First-principles data

r²SCAN + transition-state theory run on interstitial H in amorphous In2O3, 180-atom sample no. 2 (remark: a learned potential made the glass; not checked against measurements) finished: ratio of proton to deuteron diffusivity at 200 °C = 1.2, ratio of proton to deuteron diffusivity at 300 °C = 1.3